## cubic potassium hexafluoromanganate(IV)
r²SCAN results
theoretical energy gap: 3.76 eV

## NaCu2NbS4 [Ama2]
PBE results
theoretical minimum direct band gap: 1.77 eV

## LuBiSe3 [P21/m]
r²SCAN+rVV10 results
theoretical energy gap: 1.83 eV

## Ca2Cr2O5 [Ima2]
r²SCAN+U results
ρ: 3.98 g/cm^3
energy above the convex hull of competing phases: 155 meV atom⁻¹

## RbPd2Tl2 [I4/mmm]
r²SCAN results
formation enthalpy: -0.14 eV atom⁻¹

## Mn3FeO7(OH) [Cm]
r²SCAN results
net magnetic moment μ: 0.15 μB/atom

## K2Mn3S4 [Ibam]
PBE results
maximum on-site magnetic moment: 3.73 μ_B
magnetisation μ0M: 0.00 T
energy gain of the FM state over the most stable alternative spin configuration: -528 meV per magnetic atom

## BaLaFe2O6 [P4/mmm]
r²SCAN+U results
remark: the magnetic order is undecided
maximum on-site magnetic moment: 3.76 μ_B
magnetisation μ0M: 0.86 T
abs((N_↑ − N_↓)/(N_↑ + N_↓)) at EF: 100 %
energy gain of the FM state over the most stable alternative spin configuration: 3 meV per magnetic atom

## InHf2O5F [Imm2]
HSE06 results
theoretical minimum direct band gap: 5.06 eV
ρ: 9.43 g/cm^3
energy above the convex hull of competing phases: 119 meV atom⁻¹

## ordered Zn2NI0.5Cl0.5 [P21]
PBE results
atomic volume: 19.5 Å3/atom

## Rh2Au6Ga3 [I4/mmm]
r²SCAN results
formation enthalpy: -0.26 eV atom⁻¹

## LiAg2VO4 [I-4], ion: Ag, by: vacancy
the learned potential PET-MAD (on structures that it relaxed and DFT didn't) results
activation energy for Ag vacancy hopping (machine-learned force field): 0.27 eV
MLIP migration energy for three-dimensional vacancy-mediated Ag diffusion: 0.27 eV

## ThI2Br2 [I41md]
r²SCAN+rVV10 results
net magnetic moment μ: 0.00 μB/atom

## Ta2Pb13Sn2Se3 [P-6m2]
r²SCAN results
formation enthalpy: -0.18 eV atom⁻¹

## Na2ZnSiS4 [Pc]
HSE06 results
theoretical minimum direct band gap: 4.46 eV

## Ca2Co2GaSi3 [Amm2]
r²SCAN results
rigidity modulus: 72 GPa
Young's modulus: 173 GPa

## manganese bismuth (MnBi) [P4/nmm]
r²SCAN results
formation enthalpy: 0.20 eV atom⁻¹
experimental value: MnBi (NiAs type, P63/mmc): formation enthalpy -20.1 kJ/mol (298 K)

## CoMnO3 [R-3], start: r²SCAN
G₀W₀@r²SCAN results
QP gap Eg from r2SCAN-based G0W0: 0.99 eV
G0W0/r2SCAN lowest spin-allowed direct bandgap: 1.02 eV
energy separation between spin-up and spin-down conduction band edges from one-shot GW on r2SCAN: 0.32 eV
spin splitting ΔE_VBM (G₀W₀/r²SCAN): 1.09 eV

## Ti5PtSb3 [P63/mcm]
r²SCAN results
formation enthalpy: -0.66 eV atom⁻¹

## Li3VS4 [P-43m]
PBE results
atomic volume: 26.6 Å3/atom

## Rb2I3Br3 [Pmc21]
r²SCAN+rVV10 results
theoretical energy gap: 2.14 eV

## Ho5Tl3 [P63/mcm]
PBEsol results
ρ: 10.87 g/cm^3
N(EF): 1.22 per eV per atom

## Y8P3I8 [R-3m]
PBE results
atomic volume: 35.0 Å3/atom

## YMn6Sn5Ge [P-6m2]
r²SCAN results
formation enthalpy: -0.21 eV atom⁻¹

## Cu3(SeO3)2Cl2 [C2/m]
r²SCAN+rVV10 results
ρ: 4.39 g/cm^3
energy above the convex hull of competing phases: 0 meV atom⁻¹
E_coh per atom: 3.71 eV atom⁻¹

## Ba(OH)2·H2O [Cm]
r²SCAN+rVV10 results
formation enthalpy: -1.64 eV atom⁻¹
experimental value: Ba(OH)2(H2O) (phase not stated): formation enthalpy -299 kcal/mol (298 K)

## GdHg3 [Pm-3m]
r²SCAN results
net magnetic moment μ: 0.00 μB/atom

## CuTiSbTe2 [P-3m1]
r²SCAN+D4 results
atomic volume: 25.0 Å3/atom

## Ac2MnPtO6 [P21/c]
r²SCAN+U results
maximum on-site magnetic moment: 4.05 μ_B
magnetisation μ0M: 0.00 T
energy gain of the FM state over the most stable alternative spin configuration: -35 meV per magnetic atom

## Na3OsO5 [P3121]
r²SCAN results
ρ: 4.80 g/cm^3
energy above the convex hull of competing phases: -21 meV atom⁻¹
E_coh per atom: 4.39 eV atom⁻¹

## BaMn3CuAs3 [Cmmm], transition: Néel
r²SCAN fit to orders, Monte Carlo results
T_N (fit to magnetic configurations): 499 K

## CaEu3Si2O8 [P-3m1]
r²SCAN results
net magnetic moment μ: 1.50 μB/atom